TaNb₃W₄Mo₄ (Cm, no. 8), -1.5% uniaxial strain along [100] by PBE => strain energy E_s 3.171 meV atom⁻¹, σ (uniaxial, tension positive) -4.200 GPa
ordered Hf₀.₂₅Zr₀.₇₅O₂ (P4̄m2, no. 115), +1.5% biaxial strain in the (001) plane, other dimensions held by PBEsol => strain energy E_s 8.743 meV atom⁻¹, mean in-plane stress σ_∥ (positive = tensile) 8.527 GPa
Hg₆Si₂O₇ (C2/m, no. 12), +2% biaxial strain in the (010) plane, other dimensions held by PBEsol (remark: doubtful) => strain energy E_s 10.09 meV atom⁻¹
SnGe₃S₂Se₂ (Pm, no. 6), +0.8% biaxial strain in the (001) plane by rVV10 => strain energy E_s 0.837 meV atom⁻¹, mean in-plane stress σ_∥ (positive = tensile) 0.646 GPa
In₂YAlN₄ (P3m1, no. 156), +0.75% biaxial strain in the (0001) plane by PBE => strain energy E_s 0.999 meV atom⁻¹, mean in-plane stress σ_∥ (positive = tensile) 1.546 GPa
SiO₂ (Cmce, no. 64), +1.5% uniaxial strain along [010] by BKS (force field) => strain energy E_s 0.899 meV atom⁻¹, σ (uniaxial, tension positive) 1.251 GPa
NbP (I4₁md, no. 109), +1.6% uniaxial strain along [110], other dimensions held by r2SCAN => strain energy E_s 5.101 meV atom⁻¹, σ (uniaxial, tension positive) 6.559 GPa
ordered Hf₀.₅Zr₀.₅O₂ (P2₁/m, no. 11), +2.25% shear strain between [001] and [010] by PBE => strain energy E_s 1.027 meV atom⁻¹, shear stress τ 1.286 GPa
In₆AlAs₄Sb₃ (Imm2, no. 44), -1% biaxial strain in the (001) plane by LDA => strain energy E_s 1.378 meV atom⁻¹, mean in-plane stress σ_∥ (positive = tensile) -0.750 GPa
WMo₅N₆ (C2/m, no. 12), +4.5% shear strain between [100] and [010] by PET-OMat-S (machine-learned potential) => strain energy E_s 16.72 meV atom⁻¹, shear stress τ 11.73 GPa
CuPt-ordered In₀.₅Ga₀.₅Sb, -0.75% biaxial strain in the (0001) plane by PET-OMat-S (machine-learned potential) => strain energy E_s 1.047 meV atom⁻¹, mean in-plane stress σ_∥ (positive = tensile) -0.670 GPa
Cs₂FeCdC₆N₆ (Fm3̄m, no. 225), -1.2% biaxial strain in the (001) plane by SevenNet-0 (machine-learned potential) => strain energy E_s 1.365 meV atom⁻¹, mean in-plane stress σ_∥ (positive = tensile) -0.993 GPa
ScZnInO₄ (R3m, no. 160), -0.8% uniaxial strain along [11-20] by SevenNet-l3i5+D3(BJ) (machine-learned potential) => strain energy E_s 0.340 meV atom⁻¹, σ (uniaxial, tension positive) -1.067 GPa
TaTiWMo (Pmmn, no. 59), -1.5% uniaxial strain along [100] by EAM (force field) => strain energy E_s 2.414 meV atom⁻¹, σ (uniaxial, tension positive) -3.079 GPa
Bi₂Sb₂Se₃STe₂ (Pm, no. 6), +0.75% shear strain between [100] and [010] by PBE+D3(BJ) => strain energy E_s 0.141 meV atom⁻¹, shear stress τ 0.212 GPa
Pt₂TlS₃ (P3̄m1, no. 164), -1.5% biaxial strain in the (0001) plane by PBE => strain energy E_s 3.686 meV atom⁻¹, mean in-plane stress σ_∥ (positive = tensile) -1.662 GPa
ZrSn₂S₆, isolated sheet, -1% biaxial strain in its plane by PBE => strain energy E_s 2.349 meV atom⁻¹, average in-plane stress (tensile positive) -0.859 N/m
PbTiO₃ (Amm2, no. 38), -2% biaxial strain in the (100) plane by MACE-MPA-0 (machine-learned potential) => strain energy E_s 4.240 meV atom⁻¹, mean in-plane stress σ_∥ (positive = tensile) -2.825 GPa
W3Se5S, sheet, +2% biaxial strain in its plane by PBE => strain energy E_s 11.30 meV atom⁻¹, average in-plane stress (tensile positive) 2.760 N/m
O3-NaCoO₂ (R3̄m, no. 166), +1.6% uniaxial strain along [1-100] by vdW-DF2 => strain energy E_s 2.056 meV atom⁻¹, σ (uniaxial, tension positive) 4.006 GPa
beta-FeB, +2.4% biaxial strain in the (001) plane, other dimensions held by SevenNet-l3i5 (machine-learned potential) => strain energy E_s 15.58 meV atom⁻¹, mean in-plane stress σ_∥ (positive = tensile) 12.34 GPa
cubic BaTiO₃ (Pm3̄m, no. 221), +3.6% shear strain between [110] and [001] by CHGNet 0.3.0 (machine-learned potential) => strain energy E_s 4.977 meV atom⁻¹, shear stress τ 3.400 GPa
BaSrZr2O6 (R3m), +0.75% biaxial strain in the (0001) plane by rigid-ion Morse (force field) (remark: doubtful) => strain energy E_s 1.509 meV atom⁻¹, mean in-plane stress σ_∥ (positive = tensile) 2.185 GPa
BaSrRu₂O₆ (Fm3̄m, no. 225), -0.5% biaxial strain in the (111) plane by SevenNet-0 (machine-learned potential) => strain energy E_s 0.494 meV atom⁻¹, mean in-plane stress σ_∥ (positive = tensile) -1.219 GPa
Cd₃TeS₂ (Cmc2₁, no. 36), +3.6% uniaxial strain along [100], other dimensions held by LDA => strain energy E_s 8.548 meV atom⁻¹, σ (uniaxial, tension positive) 2.747 GPa
Pt₃TeS₂Se₃, isolated sheet, +1% biaxial strain in its plane by MACE-MPA-0 (machine-learned potential) => strain energy E_s 2.022 meV atom⁻¹, average in-plane stress (tensile positive) 0.811 N/m
Na₃CuO₃ (P4₂/mnm, no. 136), +1.5% biaxial strain in the (110) plane by PBEsol => strain energy E_s 2.089 meV atom⁻¹, mean in-plane stress σ_∥ (positive = tensile) 1.859 GPa
ordered Ga₁.₅Al₀.₅O₃ (Cm, no. 8), +1% biaxial strain in the (100) plane by GFN1-xTB (tight binding) => strain energy E_s 1.096 meV atom⁻¹, mean in-plane stress σ_∥ (positive = tensile) 1.559 GPa
IrPtO4 (Pmmm), -1% biaxial strain in the (001) plane by MACE-MPA-0 (machine-learned potential) => strain energy E_s 3.665 meV atom⁻¹, mean in-plane stress σ_∥ (positive = tensile) -5.370 GPa
ScGeSbTe₄ (I4̄m2, no. 119), +1.5% biaxial strain in the (001) plane, other dimensions held by PBE (remark: doubtful) => strain energy E_s 5.375 meV atom⁻¹
CdO, isolated sheet, -1.2% biaxial strain in its plane by rSCAN (remark: doubtful) => strain energy E_s 5.518 meV atom⁻¹, average in-plane stress (tensile positive) -1.256 N/m
SrHF (F-43m), +1.5% biaxial strain in the (001) plane, other dimensions held by AM05 => strain energy E_s 2.559 meV atom⁻¹, mean in-plane stress σ_∥ (positive = tensile) 1.725 GPa